Calculated properties

With PBEsol on HSE06 geometries, we obtain for C on O's site next to Lu on Hf's site in monoclinic HfO2 (P21/c) (charge +2, spin 1/2, on the O site with 3 Hf at a mean 2.08 Å, about C1 symmetry, nucleus: Hf with 7 O at 2.08 to 2.20 Å, 2.91 Å from the atom with the most spin) a Voronoi spin population of the atom of 0.013 electrons.
Calculations on S on the C site complexed with Ti on the Si site in 4H-SiC (P6_3mc) (4H polytype, charge +1, spin 1/2, on the quasi-cubic site of C and the quasi-cubic site of Si, about Cs symmetry, nucleus: Si with 3 C at 1.84 to 1.85 Å and 1 S at 2.17 Å, 3.78 Å from the atom with the most spin, mean of 2 alike) with PBEsol on HSE06 geometries (remark: not fully relaxed) yield a Voronoi spin population of the atom of 0.018 electrons.